Relaxed structures from a DFT study of an adlayer of EtCp on Al-terminated Ni2Al3(10-11)

They can include metastable forms and reference structures, such as a clean host or a free molecule. Learned potentials proposed many of the starting structures, and made any amorphous part.

A slab (Al60C14H18Ni30), relaxed in rev-vdW-DF2 with the first 50 atoms held:
122
Lattice="11.7163 0 0 -5.5533 10.3166 0 0 0 30" pbc="T T F"
Al 5.361 1.13 6
Al 1.908 3.193 6
Al -1.546 5.256 6
Al 6.716 7.32 6
Al 3.262 9.383 6
Al 2.685 0.572 6.107
Al 8.154 1.882 6.054
Al -0.769 2.635 6.107
Al 4.7 3.946 6.054
Al 7.493 4.698 6.107
Al 1.246 6.009 6.054
Al 4.039 6.762 6.107
Al -2.208 8.072 6.054
Al 0.585 8.825 6.107
Al 6.055 10.136 6.054
Ni 9.837 0.777 7.418
Ni 6.383 2.841 7.418
Ni 2.929 4.904 7.418
Ni -0.524 6.967 7.418
Ni -3.978 9.031 7.418
Ni 7.162 0.221 7.528
Ni 3.708 2.284 7.528
Ni 0.254 4.348 7.528
Ni -3.2 6.411 7.528
Ni 5.063 8.474 7.528
Al 2.598 0.427 8.839
Al -0.856 2.49 8.839
Al 7.407 4.553 8.839
Al 3.953 6.617 8.839
Al 0.499 8.68 8.839
Al 5.391 1.179 8.892
Al 8.184 1.932 8.946
Al 1.937 3.243 8.892
Al 4.73 3.995 8.946
Al -1.517 5.306 8.892
Al 1.276 6.059 8.946
Al 6.746 7.369 8.892
Al -2.178 8.122 8.946
Al 3.292 9.433 8.892
Al 6.085 10.185 8.946
Ni 7.074 0.074 10.257
Ni 3.62 2.138 10.257
Ni 0.166 4.201 10.257
Ni -3.287 6.264 10.257
Ni 4.975 8.328 10.257
Ni 0.945 1.582 10.366
Ni 9.207 3.645 10.366
Ni 5.753 5.708 10.366
Ni 2.299 7.771 10.366
Ni -1.155 9.835 10.366
Al 4.681 3.864 11.638
Al 1.184 5.952 11.638
Al 6.018 10.073 11.625
Al 5.415 1.238 11.745
Al 8.1 1.781 11.702
Al 1.978 3.311 11.729
Al -1.477 5.354 11.745
Al 3.966 6.639 11.7
Al 6.747 7.438 11.739
Al -2.27 7.976 11.702
Al 3.351 9.466 11.739
Al 2.62 0.492 11.761
Al -0.808 2.539 11.76
Al 7.444 4.618 11.769
Al 0.538 8.743 11.769
Ni 9.128 3.488 13.139
Ni -1.255 9.69 13.139
Ni 9.878 0.864 13.204
Ni 0.821 1.373 13.245
Ni 6.457 2.911 13.225
Ni 2.997 5.016 13.221
Ni 5.65 5.52 13.22
Ni -0.496 7.065 13.225
Ni 2.183 7.591 13.219
Ni -3.921 9.107 13.204
Al 5.821 9.743 14.334
Al 5.432 1.087 14.445
Al 1.896 3.173 14.386
Al 4.533 3.64 14.366
Al -1.614 5.296 14.446
Al 1.058 5.716 14.365
Al 4.148 6.942 14.412
Al 6.886 7.222 14.382
Al 3.095 9.487 14.382
Al 2.651 0.493 14.631
Al -0.821 2.566 14.63
Al 8.096 1.78 14.681
Al 7.463 4.587 14.661
Al -2.27 7.971 14.68
Al 0.502 8.743 14.661
C 8.609 2.593 16.491
C 8.158 4.085 16.544
C -1.798 8.806 16.491
C -0.269 9.11 16.546
C 10.154 2.643 16.596
C -2.481 10.193 16.596
C 5.365 0.249 16.894
C -2.31 4.843 16.889
H 3.012 2.623 17.012
H 5.443 3.327 16.989
H 0.891 3.873 17.012
H 0.383 6.352 16.982
C 4.112 0.805 17.056
C -1.231 3.997 17.054
H 6.293 0.732 17.209
H 10.627 1.825 17.162
H -2.32 5.888 17.205
H -3.424 10.224 17.164
H 8.18 2.02 17.334
H 7.362 4.279 17.281
H -2.102 8.158 17.333
H 0.277 8.495 17.279
C 3.761 2.126 17.661
C 0.1 4.306 17.659
C 4.92 3.076 17.928
C 0.401 5.775 17.922
H 4.567 4.016 18.377
H 1.396 5.901 18.374
H 3.22 1.91 18.602
H 5.666 2.633 18.606
H 0.16 3.73 18.603
H -0.341 6.231 18.596

A slab (Al60C21H27Ni30), relaxed in rev-vdW-DF2 with the first 50 atoms held:
138
Lattice="11.7163 0 0 -5.5533 10.3166 0 0 0 30" pbc="T T F"
Al 5.361 1.13 6
Al 1.908 3.193 6
Al -1.546 5.256 6
Al 6.716 7.32 6
Al 3.262 9.383 6
Al 2.685 0.572 6.107
Al 8.154 1.882 6.054
Al -0.769 2.635 6.107
Al 4.7 3.946 6.054
Al 7.493 4.698 6.107
Al 1.246 6.009 6.054
Al 4.039 6.762 6.107
Al -2.208 8.072 6.054
Al 0.585 8.825 6.107
Al 6.055 10.136 6.054
Ni 9.837 0.777 7.418
Ni 6.383 2.841 7.418
Ni 2.929 4.904 7.418
Ni -0.524 6.967 7.418
Ni -3.978 9.031 7.418
Ni 7.162 0.221 7.528
Ni 3.708 2.284 7.528
Ni 0.254 4.348 7.528
Ni -3.2 6.411 7.528
Ni 5.063 8.474 7.528
Al 2.598 0.427 8.839
Al -0.856 2.49 8.839
Al 7.407 4.553 8.839
Al 3.953 6.617 8.839
Al 0.499 8.68 8.839
Al 5.391 1.179 8.892
Al 8.184 1.932 8.946
Al 1.937 3.243 8.892
Al 4.73 3.995 8.946
Al -1.517 5.306 8.892
Al 1.276 6.059 8.946
Al 6.746 7.369 8.892
Al -2.178 8.122 8.946
Al 3.292 9.433 8.892
Al 6.085 10.185 8.946
Ni 7.074 0.074 10.257
Ni 3.62 2.138 10.257
Ni 0.166 4.201 10.257
Ni -3.287 6.264 10.257
Ni 4.975 8.328 10.257
Ni 0.945 1.582 10.366
Ni 9.207 3.645 10.366
Ni 5.753 5.708 10.366
Ni 2.299 7.771 10.366
Ni -1.155 9.835 10.366
Al 4.66 3.878 11.624
Al -2.225 7.996 11.62
Al 2.63 0.475 11.734
Al 5.419 1.25 11.719
Al 8.123 1.775 11.679
Al 1.985 3.3 11.712
Al 7.425 4.605 11.732
Al 1.176 5.925 11.669
Al 3.994 6.664 11.738
Al 6.802 7.449 11.682
Al 5.98 10.066 11.667
Al -0.82 2.54 11.767
Al -1.505 5.345 11.798
Al 0.532 8.747 11.77
Al 3.318 9.466 11.794
Ni 9.1 3.495 13.126
Ni 2.215 7.604 13.124
Ni 0.846 1.395 13.186
Ni 6.45 2.933 13.216
Ni 2.978 5.004 13.207
Ni 5.627 5.501 13.21
Ni -0.465 7.035 13.233
Ni -3.934 9.153 13.188
Ni -1.271 9.643 13.215
Ni 9.889 0.843 13.258
Al 5.483 1.046 14.348
Al 1.77 3.265 14.335
Al 4.477 3.577 14.343
Al 6.662 7.36 14.304
Al -2.42 7.759 14.326
Al 7.5 4.725 14.55
Al 3.242 9.412 14.535
Al 2.688 0.55 14.604
Al 8.074 1.764 14.57
Al -0.854 2.546 14.621
Al -1.463 5.22 14.554
Al 1.188 5.884 14.568
Al 4.025 6.736 14.571
Al 0.549 8.723 14.62
Al 5.972 9.944 14.561
C -1.987 4.525 16.417
C 2.856 8.656 16.409
C -1.603 3.001 16.486
C 8.182 4.545 16.545
C 1.322 8.324 16.484
C 3.562 7.276 16.552
H 0.787 1.699 16.727
C 1.066 0.653 16.808
C 8.803 2.296 16.758
H 5.654 3.217 16.788
H 3.422 4.393 16.795
C 1.269 6.854 16.793
H -1.271 8.282 16.826
C 2.407 0.155 16.863
C 6.335 9.883 16.93
C 7.777 3.214 16.962
C 2.541 6.327 16.978
H 3.265 0.783 17.12
H 8.759 1.274 17.144
H 7.736 5.373 17.117
H 4.488 7.256 17.145
H 5.262 9.973 17.11
H 6.231 0.801 17.212
H 0.362 6.359 17.153
C -4.581 8.715 17.213
C -3.24 9.059 17.191
H 3.142 9.323 17.246
H -0.891 2.789 17.302
H 0.972 3.992 17.312
H -1.518 5.079 17.252
H 0.808 8.906 17.266
H 6.745 7.716 17.416
C 6.425 2.946 17.543
H -2.414 7.117 17.51
C 2.885 4.993 17.562
C -2.092 8.17 17.558
C 6.17 1.528 18.039
C 1.711 4.186 18.106
H 6.278 3.673 18.363
H 3.635 5.17 18.355
H 5.166 1.451 18.483
H 2.05 3.215 18.496
H 6.901 1.229 18.805
H 1.198 4.721 18.919
C -1.535 8.466 18.959
H -1.181 9.505 19.034
H -0.688 7.803 19.194
H -2.313 8.319 19.722

A slab (Al60C21H27Ni30), relaxed in rev-vdW-DF2 with the first 50 atoms held:
138
Lattice="11.7163 0 0 -5.5533 10.3166 0 0 0 30" pbc="T T F"
Al 5.361 1.13 6
Al 1.908 3.193 6
Al -1.546 5.256 6
Al 6.716 7.32 6
Al 3.262 9.383 6
Al 2.685 0.572 6.107
Al 8.154 1.882 6.054
Al -0.769 2.635 6.107
Al 4.7 3.946 6.054
Al 7.493 4.698 6.107
Al 1.246 6.009 6.054
Al 4.039 6.762 6.107
Al -2.208 8.072 6.054
Al 0.585 8.825 6.107
Al 6.055 10.136 6.054
Ni 9.837 0.777 7.418
Ni 6.383 2.841 7.418
Ni 2.929 4.904 7.418
Ni -0.524 6.967 7.418
Ni -3.978 9.031 7.418
Ni 7.162 0.221 7.528
Ni 3.708 2.284 7.528
Ni 0.254 4.348 7.528
Ni -3.2 6.411 7.528
Ni 5.063 8.474 7.528
Al 2.598 0.427 8.839
Al -0.856 2.49 8.839
Al 7.407 4.553 8.839
Al 3.953 6.617 8.839
Al 0.499 8.68 8.839
Al 5.391 1.179 8.892
Al 8.184 1.932 8.946
Al 1.937 3.243 8.892
Al 4.73 3.995 8.946
Al -1.517 5.306 8.892
Al 1.276 6.059 8.946
Al 6.746 7.369 8.892
Al -2.178 8.122 8.946
Al 3.292 9.433 8.892
Al 6.085 10.185 8.946
Ni 7.074 0.074 10.257
Ni 3.62 2.138 10.257
Ni 0.166 4.201 10.257
Ni -3.287 6.264 10.257
Ni 4.975 8.328 10.257
Ni 0.945 1.582 10.366
Ni 9.207 3.645 10.366
Ni 5.753 5.708 10.366
Ni 2.299 7.771 10.366
Ni -1.155 9.835 10.366
Al 8.124 1.806 11.615
Al 4.643 3.887 11.618
Al 2.626 0.459 11.747
Al 5.418 1.23 11.73
Al -0.823 2.552 11.748
Al 1.984 3.292 11.726
Al 7.44 4.611 11.738
Al 1.164 5.925 11.692
Al 6.811 7.422 11.732
Al -2.247 7.987 11.685
Al 0.517 8.727 11.748
Al 3.311 9.5 11.721
Al 6.013 10.027 11.701
Al -1.51 5.361 11.803
Al 3.996 6.679 11.755
Ni 0.852 1.447 13.117
Ni 2.224 7.621 13.116
Ni 9.926 0.834 13.193
Ni 6.425 2.912 13.169
Ni 9.091 3.462 13.18
Ni 2.938 5.006 13.187
Ni 5.651 5.529 13.201
Ni -0.483 7.071 13.215
Ni -3.918 9.111 13.236
Ni -1.249 9.685 13.21
Al 7.993 1.523 14.315
Al 4.459 3.621 14.313
Al 5.362 1.118 14.402
Al 1.728 3.317 14.405
Al 6.501 7.455 14.404
Al 3.479 9.266 14.38
Al 7.428 4.586 14.533
Al -1.439 5.199 14.527
Al 2.642 0.621 14.6
Al -0.862 2.532 14.618
Al 1.151 5.965 14.644
Al -2.258 7.993 14.572
Al 0.641 8.789 14.606
Al 3.944 6.605 14.652
Al 6.063 10.086 14.685
C -2.371 5.708 16.319
C 7.914 5.091 16.442
C -2.572 7.249 16.45
C 0.365 0.601 16.499
C -0.22 2.043 16.539
C 1.645 6.75 16.484
C 1.904 0.786 16.578
C 3.187 6.875 16.575
C 1.118 8.202 16.58
C 7.047 6.236 16.813
C -3.989 7.422 16.835
H 7.216 0.739 16.85
C 0.942 2.906 16.881
C 2.115 2.192 16.981
H 4.256 2.262 17.018
H 8.45 3.059 16.956
C 3.425 8.28 16.983
C 2.263 9.011 17.049
H -1.713 5.334 17.127
H 5.99 6.125 17.08
H -1.864 7.755 17.129
H -4.43 8.381 17.117
H 2.443 0.047 17.193
H -1.071 2.167 17.231
H 0.85 3.958 17.165
H 3.663 6.132 17.239
H 0.196 8.318 17.17
H 6.763 3.456 17.293
H 1.241 6.133 17.308
H 4.403 8.67 17.283
H 11.707 0.005 17.353
H 3.464 3.802 17.416
C 7.794 3.859 17.352
C 7.69 0.077 17.605
C 3.398 2.708 17.556
H 8.693 0.491 17.807
H 0.252 10.099 18.676
C 8.147 4.12 18.821
C 6.832 0.121 18.878
H 9.176 4.495 18.929
C 3.517 2.375 19.053
H 3.464 1.29 19.223
H 6.774 1.147 19.27
H 7.473 4.872 19.259
H 8.065 3.199 19.418
H 4.478 2.735 19.453
H 2.705 2.848 19.625
H 1.7 9.791 19.663

A slab (Al60C21H27Ni30), relaxed in rev-vdW-DF2 with the first 50 atoms held:
138
Lattice="11.7163 0 0 -5.5533 10.3166 0 0 0 30" pbc="T T F"
Al 5.361 1.13 6
Al 1.908 3.193 6
Al -1.546 5.256 6
Al 6.716 7.32 6
Al 3.262 9.383 6
Al 2.685 0.572 6.107
Al 8.154 1.882 6.054
Al -0.769 2.635 6.107
Al 4.7 3.946 6.054
Al 7.493 4.698 6.107
Al 1.246 6.009 6.054
Al 4.039 6.762 6.107
Al -2.208 8.072 6.054
Al 0.585 8.825 6.107
Al 6.055 10.136 6.054
Ni 9.837 0.777 7.418
Ni 6.383 2.841 7.418
Ni 2.929 4.904 7.418
Ni -0.524 6.967 7.418
Ni -3.978 9.031 7.418
Ni 7.162 0.221 7.528
Ni 3.708 2.284 7.528
Ni 0.254 4.348 7.528
Ni -3.2 6.411 7.528
Ni 5.063 8.474 7.528
Al 2.598 0.427 8.839
Al -0.856 2.49 8.839
Al 7.407 4.553 8.839
Al 3.953 6.617 8.839
Al 0.499 8.68 8.839
Al 5.391 1.179 8.892
Al 8.184 1.932 8.946
Al 1.937 3.243 8.892
Al 4.73 3.995 8.946
Al -1.517 5.306 8.892
Al 1.276 6.059 8.946
Al 6.746 7.369 8.892
Al -2.178 8.122 8.946
Al 3.292 9.433 8.892
Al 6.085 10.185 8.946
Ni 7.074 0.074 10.257
Ni 3.62 2.138 10.257
Ni 0.166 4.201 10.257
Ni -3.287 6.264 10.257
Ni 4.975 8.328 10.257
Ni 0.945 1.582 10.366
Ni 9.207 3.645 10.366
Ni 5.753 5.708 10.366
Ni 2.299 7.771 10.366
Ni -1.155 9.835 10.366
Al 1.189 5.957 11.62
Al 6.015 10.068 11.624
Al 2.621 0.486 11.738
Al 8.074 1.804 11.679
Al -0.819 2.531 11.732
Al 1.981 3.33 11.682
Al 4.675 3.846 11.668
Al 3.98 6.667 11.733
Al 6.774 7.439 11.711
Al -2.247 7.97 11.669
Al 3.341 9.491 11.718
Al 5.409 1.218 11.794
Al 7.434 4.609 11.767
Al -1.488 5.336 11.798
Al 0.542 8.741 11.77
Ni 9.127 3.48 13.126
Ni -1.261 9.682 13.124
Ni 9.888 0.88 13.215
Ni 0.823 1.372 13.21
Ni 3.019 5.003 13.19
Ni 5.637 5.534 13.185
Ni -0.491 7.052 13.233
Ni 2.186 7.578 13.215
Ni -3.912 9.12 13.207
Ni 6.417 2.917 13.258
Al 1.973 3.163 14.303
Al 1.073 5.672 14.326
Al 6.849 7.231 14.333
Al 3.131 9.452 14.347
Al 5.836 9.762 14.342
Al 5.395 1.128 14.535
Al -0.747 2.656 14.549
Al 2.669 0.545 14.573
Al 8.089 1.756 14.571
Al 4.574 3.787 14.566
Al 7.456 4.581 14.621
Al -1.617 5.314 14.554
Al 4.024 6.761 14.6
Al -2.288 7.962 14.568
Al 0.515 8.747 14.619
C 4.915 0.43 16.409
C -1.981 4.523 16.417
C -1.227 3.171 16.545
C 8.212 4.134 16.485
C -0.199 9.239 16.484
C 3.365 0.393 16.552
H 5.942 5.676 16.724
H 10.524 0.315 16.786
C 8.216 2.646 16.755
C 4.892 5.412 16.807
H 0.979 6.913 16.821
C -1.465 8.492 16.795
H -4.655 9.197 16.795
C 4.376 4.101 16.924
C 3.808 6.341 16.866
C 9.513 2.182 16.962
C -2.535 9.358 16.979
H 2.908 1.195 17.149
H 7.339 2.12 17.144
H -0.285 3.173 17.114
H 4.978 3.209 17.112
H 3.939 7.398 17.114
H 5.365 0.999 17.246
C 2.968 4.234 17.212
C 2.618 5.574 17.193
H -1.468 7.459 17.154
H 2.574 9.989 17.219
H 7.686 4.658 17.302
H -1.716 5.198 17.252
H 7.891 6.862 17.335
H 0.561 9.064 17.264
H 2.283 3.408 17.414
C 9.922 0.865 17.542
H 0.52 5.354 17.521
C 1.284 6.147 17.559
C -3.871 9.023 17.564
C 3.244 10.284 18.044
C -4.012 7.611 18.121
H 10.634 1.083 18.36
H -4.078 9.773 18.351
H 6.69 7.442 18.513
H 3.655 9.366 18.49
H 8.188 0.471 18.809
H -3.296 7.427 18.936
C 1.276 6.792 18.955
H 2.009 7.609 19.018
H 0.284 7.207 19.19
H 1.534 6.048 19.723

A slab (Al60C21H27Ni30), relaxed in rev-vdW-DF2 with the first 50 atoms held:
138
Lattice="11.7163 0 0 -5.5533 10.3166 0 0 0 30" pbc="T T F"
Al 5.361 1.13 6
Al 1.908 3.193 6
Al -1.546 5.256 6
Al 6.716 7.32 6
Al 3.262 9.383 6
Al 2.685 0.572 6.107
Al 8.154 1.882 6.054
Al -0.769 2.635 6.107
Al 4.7 3.946 6.054
Al 7.493 4.698 6.107
Al 1.246 6.009 6.054
Al 4.039 6.762 6.107
Al -2.208 8.072 6.054
Al 0.585 8.825 6.107
Al 6.055 10.136 6.054
Ni 9.837 0.777 7.418
Ni 6.383 2.841 7.418
Ni 2.929 4.904 7.418
Ni -0.524 6.967 7.418
Ni -3.978 9.031 7.418
Ni 7.162 0.221 7.528
Ni 3.708 2.284 7.528
Ni 0.254 4.348 7.528
Ni -3.2 6.411 7.528
Ni 5.063 8.474 7.528
Al 2.598 0.427 8.839
Al -0.856 2.49 8.839
Al 7.407 4.553 8.839
Al 3.953 6.617 8.839
Al 0.499 8.68 8.839
Al 5.391 1.179 8.892
Al 8.184 1.932 8.946
Al 1.937 3.243 8.892
Al 4.73 3.995 8.946
Al -1.517 5.306 8.892
Al 1.276 6.059 8.946
Al 6.746 7.369 8.892
Al -2.178 8.122 8.946
Al 3.292 9.433 8.892
Al 6.085 10.185 8.946
Ni 7.074 0.074 10.257
Ni 3.62 2.138 10.257
Ni 0.166 4.201 10.257
Ni -3.287 6.264 10.257
Ni 4.975 8.328 10.257
Ni 0.945 1.582 10.366
Ni 9.207 3.645 10.366
Ni 5.753 5.708 10.366
Ni 2.299 7.771 10.366
Ni -1.155 9.835 10.366
Al 8.124 1.807 11.615
Al 4.643 3.887 11.618
Al 2.626 0.459 11.747
Al 5.418 1.23 11.73
Al -0.823 2.552 11.748
Al 1.984 3.292 11.726
Al 7.44 4.611 11.738
Al 1.164 5.925 11.692
Al 6.811 7.422 11.732
Al -2.247 7.987 11.685
Al 0.517 8.727 11.748
Al 3.311 9.5 11.721
Al 6.013 10.027 11.7
Al -1.51 5.361 11.803
Al 3.996 6.679 11.755
Ni 0.852 1.447 13.117
Ni 2.223 7.621 13.116
Ni 9.926 0.834 13.193
Ni 6.424 2.912 13.169
Ni 9.09 3.463 13.18
Ni 2.937 5.006 13.187
Ni 5.651 5.529 13.201
Ni -0.483 7.072 13.215
Ni -3.918 9.112 13.236
Ni -1.249 9.685 13.21
Al 7.992 1.523 14.315
Al 4.459 3.622 14.313
Al 5.362 1.119 14.402
Al 1.728 3.317 14.406
Al 6.501 7.456 14.404
Al 3.479 9.266 14.379
Al 7.428 4.586 14.533
Al -1.439 5.199 14.526
Al 2.642 0.621 14.6
Al -0.863 2.532 14.618
Al 1.151 5.965 14.644
Al -2.258 7.994 14.572
Al 0.641 8.79 14.606
Al 3.944 6.605 14.652
Al 6.063 10.086 14.685
C -2.371 5.709 16.318
C 7.913 5.091 16.442
C -2.572 7.25 16.45
C 0.365 0.602 16.499
C -0.22 2.043 16.538
C 1.644 6.75 16.484
C 1.904 0.787 16.578
C 3.186 6.876 16.576
C 1.116 8.202 16.58
H 7.226 0.742 16.841
C 7.046 6.236 16.813
C -3.989 7.423 16.835
C 0.941 2.906 16.88
C 2.115 2.192 16.981
H 4.256 2.257 17.027
H 8.45 3.06 16.957
C 3.423 8.281 16.984
C 2.261 9.012 17.049
H -1.713 5.335 17.127
H 5.99 6.125 17.08
H -1.865 7.755 17.129
H -4.431 8.381 17.118
H 2.443 0.048 17.193
H -1.071 2.167 17.231
H 0.85 3.958 17.164
H 3.663 6.133 17.239
H 0.194 8.317 17.169
H 6.764 3.457 17.294
H 1.24 6.133 17.308
H 4.4 8.672 17.285
H 11.706 0.006 17.353
H 3.466 3.801 17.414
C 7.794 3.86 17.353
C 7.687 0.079 17.602
C 3.396 2.708 17.559
H 8.69 0.488 17.816
H 0.233 10.116 18.649
C 8.147 4.122 18.822
C 6.813 0.13 18.864
H 9.176 4.499 18.929
C 3.507 2.383 19.059
H 3.451 1.298 19.233
H 6.758 1.157 19.255
H 7.472 4.874 19.26
H 8.067 3.201 19.419
H 4.465 2.743 19.462
H 2.692 2.859 19.622
H 1.666 9.798 19.655

A slab (Al60C28H36Ni30), relaxed in rev-vdW-DF2 with the first 50 atoms held:
154
Lattice="11.7163 0 0 -5.5533 10.3166 0 0 0 30" pbc="T T F"
Al 5.361 1.13 6
Al 1.908 3.193 6
Al -1.546 5.256 6
Al 6.716 7.32 6
Al 3.262 9.383 6
Al 2.685 0.572 6.107
Al 8.154 1.882 6.054
Al -0.769 2.635 6.107
Al 4.7 3.946 6.054
Al 7.493 4.698 6.107
Al 1.246 6.009 6.054
Al 4.039 6.762 6.107
Al -2.208 8.072 6.054
Al 0.585 8.825 6.107
Al 6.055 10.136 6.054
Ni 9.837 0.777 7.418
Ni 6.383 2.841 7.418
Ni 2.929 4.904 7.418
Ni -0.524 6.967 7.418
Ni -3.978 9.031 7.418
Ni 7.162 0.221 7.528
Ni 3.708 2.284 7.528
Ni 0.254 4.348 7.528
Ni -3.2 6.411 7.528
Ni 5.063 8.474 7.528
Al 2.598 0.427 8.839
Al -0.856 2.49 8.839
Al 7.407 4.553 8.839
Al 3.953 6.617 8.839
Al 0.499 8.68 8.839
Al 5.391 1.179 8.892
Al 8.184 1.932 8.946
Al 1.937 3.243 8.892
Al 4.73 3.995 8.946
Al -1.517 5.306 8.892
Al 1.276 6.059 8.946
Al 6.746 7.369 8.892
Al -2.178 8.122 8.946
Al 3.292 9.433 8.892
Al 6.085 10.185 8.946
Ni 7.074 0.074 10.257
Ni 3.62 2.138 10.257
Ni 0.166 4.201 10.257
Ni -3.287 6.264 10.257
Ni 4.975 8.328 10.257
Ni 0.945 1.582 10.366
Ni 9.207 3.645 10.366
Ni 5.753 5.708 10.366
Ni 2.299 7.771 10.366
Ni -1.155 9.835 10.366
Al 1.194 5.944 11.644
Al 2.618 0.477 11.745
Al 8.094 1.797 11.724
Al -0.822 2.529 11.737
Al 1.981 3.323 11.679
Al 4.671 3.85 11.684
Al -1.468 5.362 11.741
Al 3.981 6.661 11.719
Al 6.779 7.442 11.706
Al -2.267 7.987 11.716
Al 3.34 9.499 11.708
Al 6.001 10.044 11.696
Al 5.419 1.246 11.758
Al 7.431 4.621 11.764
Al 0.55 8.741 11.752
Ni 9.123 3.537 13.113
Ni -1.204 9.706 13.116
Ni 9.914 0.873 13.211
Ni 0.825 1.38 13.217
Ni 3.013 5.008 13.186
Ni 5.646 5.536 13.188
Ni -0.469 7.075 13.229
Ni 2.189 7.592 13.181
Ni -3.944 9.137 13.219
Ni 6.437 2.947 13.273
Al 1.958 3.167 14.286
Al 6.796 7.301 14.33
Al 3.197 9.448 14.33
Al -1.609 5.347 14.436
Al 1.115 5.721 14.414
Al 5.436 1.14 14.475
Al -0.775 2.67 14.537
Al 4.045 6.811 14.534
Al 2.691 0.525 14.553
Al 4.559 3.808 14.603
Al -2.28 8.003 14.644
Al 0.561 8.768 14.643
Al 8.146 1.779 14.651
Al 7.476 4.637 14.668
Al 5.893 9.926 14.709
C 3.356 0.026 16.42
C 8.699 2.629 16.416
C -1.495 2.964 16.431
C -1.74 8.846 16.42
C 7.977 3.982 16.615
C -0.202 8.883 16.6
H 5.654 6.123 16.729
H 0.461 0.743 16.783
C 4.593 0.772 16.796
C 4.632 5.755 16.765
C 3.468 6.556 16.784
C 6.056 10.116 16.82
H 2.196 2.353 16.935
C -1.449 4.375 16.906
C 4.247 4.39 16.931
H 3.468 7.641 16.889
H -3.968 8.621 16.89
H -0.927 2.306 17.107
C 2.358 5.682 17.068
C 0.074 10.228 17.098
H 2.564 0.207 17.166
H 4.571 1.793 17.172
H 4.952 3.62 17.248
H 7.055 3.927 17.215
C 2.833 4.378 17.217
H -0.54 4.876 17.245
C 9.013 4.872 17.157
H 0.229 8.063 17.198
H 8.476 1.973 17.268
H 1.34 6.015 17.281
H -2.177 8.345 17.294
C 6.777 8.922 17.257
H 7.994 6.71 17.52
H 9.652 0.592 17.645
H 0.971 3.422 17.623
C 4.838 10.114 17.637
C 2.043 3.184 17.652
H 2.116 10.075 17.755
C 6.731 0.264 18.029
H 6.907 1.35 18.007
C -2.996 6.049 18.016
H -2.073 6.627 18.183
C 6.025 8.257 18.196
C 4.823 8.998 18.454
H 6.283 7.319 18.679
H 2.826 8.375 18.959
H 3.475 2.424 19.13
C 2.41 2.692 19.061
H 1.818 1.801 19.323
H 7.195 5.081 19.266
C 8.16 5.598 19.378
C 3.781 8.598 19.466
H 0.576 9.108 19.546
C 0.746 10.191 19.458
H 5.364 0.387 19.726
H 4.282 6.485 19.695
H 2.211 3.475 19.807
H 8.858 4.907 19.874
H 8.007 6.466 20.036
H 3.571 9.457 20.125
H 7.071 0.16 20.186
C 4.158 7.385 20.318
H 5.098 7.553 20.865
H 3.371 7.172 21.057
